Simulation summary

* Si0.5Ge0.5(100)-(2×1):H (1 H per dimer atom), reaction Ge-H* + MoOCl4 → Ge-Cl* + MoHOCl3, simulation cell cross-section 1.22 nm²: r2SCAN+rVV10 (remark: one random arrangement of the alloy) dTS(Ge–Cl) of the bond formed in the reaction 2.41 angstrom, dTS(Mo–H) of the bond formed in the reaction 1.78 angstrom, dTS(Ge–H) of the bond cleaved in the reaction 1.90 angstrom, lower bound on the magnitude of the imaginary vibrational frequency at the transition state 60 1/cm